Formula & Symmetry & System & Theory & Remark & Result \\
\hline
diffusion of the pair of substitutional Cl and a vacancy on Si sites along the coincidence interface of tetragonal MoSi2(110) with β-Si3N4(0001) & - & 3:1 heterointerface supercell, azimuthal angle 29.9°, misfit strain of 3.1% and 2.8% accommodated in Si$_{3}$N$_{4}$ & GGA-PBEsol & the same calculation in r2SCAN missed its lab check; an idealized interface & [$\bar{1}$11] migration barrier 2.91 eV; in-plane diffusion barrier normal to [$\bar{1}$11] 2.91 eV; lowest activation energy for migration along the boundary minus that in the bulk 1.50 eV; migration barrier in the easiest direction minus the bulk's, plus the segregation energy -0.56 eV \\
Ti & No. 194 & vacancy-assisted bismuth migration, substitutional on the Ti site, paired with V_Ti & PBEsol on r2SCAN geometries & not checked against measurements & in-plane migration barrier, (001) plane 0.60 eV; upper bound on the 3D migration barrier 0.69 eV; highest saddle-point energy for solute jumps, relative to the most stable solute–vacancy pair 0.38 eV; solute–vacancy binding enthalpy at 0 K (positive when the pair is bound) 0.37 eV \\
diffusion of the pair of substitutional Ge and a vacancy on Al sites in bulk Al3Sc & - & - & r2SCAN meta-GGA & this method missed its lab check & activation energy for migration 1.22 eV \\
ZrSi$_{2}$ & No. 63 & vacancy-assisted sodium migration, Si-site substitution with a V_Si partner, c < a < b setting & PBEsol on r2SCAN geometries & not checked against measurements; activation energies built on it missed their lab check & migration barrier E$_{m}$ (∥ [100]) 1.08 eV; upper limit of the migration energy within the (010) plane 1.11 eV; upper bound on the 3D migration barrier 2.00 eV; highest saddle-point energy for solute jumps, relative to the most stable solute–vacancy pair 1.08 eV \\
diffusion of the pair of substitutional B and a vacancy on Si sites along the Σ11 (113)[1-10] symmetric tilt grain boundary in fluorite CoSi2 & - & - & GGA-PBEsol & not checked against measurements; a lower path may exist & [1$\bar{1}$0] migration barrier 2.01 eV; [33$\bar{2}$] migration barrier 2.58 eV; lowest activation energy for migration along the boundary minus that in the bulk 0.51 eV; migration barrier in the easiest direction minus the bulk's, plus the segregation energy -1.80 eV \\
3C-SiC & - & vacancy-assisted diffusion of substitutional germanium on silicon sites, path: the lowest for long-range travel, charge -1 & r2SCAN meta-GGA & a change of spin could lower the barrier; not checked against measurements & migration energy barrier 3.70 eV \\
rutile GeO2 & P42/mnm & S migration by the vacancy mechanism, path: the lowest for long-range travel, on O's site, paired with a vacancy of O, charge 0 & r2SCAN meta-GGA & not checked against measurements & migration energy barrier 3.61 eV \\
TiTaN$_{2}$ & No. 141 & $\mathrm{Pd_{i}}$ migration, alloy with ordered site occupancies & PBEsol on r2SCAN geometries & not checked against measurements & migration barrier E$_{m}$ (∥ [010]) 0.76 eV; migration barrier in all three dimensions 0.97 eV; solution energy at the highest saddle point, relative to bulk Pd 9.82 eV \\